Formula; System; Method; Remark; Result
titanium interstitial in hydrogenated silicon nitride glass (SiN:H), 20 at.% hydrogen; E_F at midgap; r2SCAN+rVV10 on r2SCAN geometries; "not checked against measurements; the glass is a bond-switching model; no lower charge was tried"; most stable charge state 1 e
near-interface oxygen vacancy in a-ZrO2/a-Al2O3; a-Al2O3 side, 0.1 Å from interface 1, local coordination 2 Al + 1 Zr; HISS; "one site in one model; the glass itself may hold the carrier; the same calculation in HSE06 missed its lab check"; (0/-1) charge transition level above the a-ZrO2 VBM 5.28 eV
amorphous Ga-Zn-O with Ga:Zn = 5:1; "O atom (bonded to 3 Ga; 3.03 Å from the defect) at an O vacancy (charge +2; the missing O was bonded to 3 Ga; nearest metals Ga at 2.0 Å, Ga at 2.1 Å, Ga at 2.7 Å, Ga at 2.9 Å and Ga at 3.3 Å)"; DFT-r2SCAN; "such values missed their lab check; a learned potential made the glass; includes a lasting rearrangement of the glass"; "C_Q(¹⁷O) 5.14 MHz; electric field gradient asymmetry parameter 0.42"
RhCl(CO)2(ads) → RhCl(CO)(ads) + CO(ads) on Cl-covered Rh(211), initial Cl coverage 5.6 atoms nm⁻²; surface cell area 1.07 nm²; harmonic transition-state theory on optB88-vdW//rev-vdW-DF2; "the same calculation in rev-vdW-DF2 missed its lab check on clean surfaces' barriers; the layer rearranges into a higher form than its reference, and a lower one may exist; may be too fast, as any rise to the separated fragments isn't counted"; "decadic logarithm of the forward rate coefficient in s⁻¹ at 200 °C 7.9; decadic logarithm of the forward rate coefficient in s⁻¹ at 300 °C 8.8; decadic logarithm of the forward rate coefficient in s⁻¹ at 400 °C 9.3"
reaction SiCl* → Cl* + Si* on Si-terminated NiSi2(111) precovered with 15.6 Si per nm²; surface cell area 1.15 nm²; r2SCAN+rVV10//rev-vdW-DF2; "the same calculation in rev-vdW-DF2 missed its lab check on clean surfaces' barriers; the barrier may be too high, as the path starts above the reactants' lowest state"; change in apparent activation energy relative to the clean surface, both measured from the gas phase 1.03 eV
pristine Al(111); ordered monolayer of the phosphonic acid C6H7O3P (R-PO(OH)2 → RPO3H* + ½ H2, R = phenyl), 4.15 molecules/nm², 2 per cell; rev-vdW-DF2; not checked against measurements; substrate workfunction (WF) before SAM deposition 4.23 eV
Ta/o-HfO2/Ta stack in short circuit ((001)-oriented Pca2_1 film, (110)-oriented metal); monodomain film of 8 cation layers, body-centered cubic tantalum strained to match it, abrupt interfaces, cubic fluorite as the nonpolar reference; PBEsol on r2SCAN+rVV10 geometries; not checked against measurements; internal electric field along the film normal (positive along the polarization) 3.8 MV/cm
elementary step Mo((CH3)3CN)2(N(CH3)2)2(ads) → Mo((CH3)3CN)2(CH3NCH2)(N(CH3)2)(ads) + H(ads) on NH-precovered Mo(321) (9.0 NH nm⁻²); surface cell area 1.67 nm²; harmonic transition-state theory on rev-vdW-DF2; "this method missed its lab check on clean surfaces' barriers; the layer rearranges into a higher form than its reference, and a lower one may exist; it may split as it lands; the search may have missed a lower arrangement of the layer; may be too fast, as any rise to the separated fragments isn't counted"; "decadic logarithm of the forward rate coefficient in s⁻¹ at 200 °C 8.5; decadic logarithm of the forward rate coefficient in s⁻¹ at 300 °C 9.6; decadic logarithm of the forward rate coefficient in s⁻¹ at 400 °C 10.3"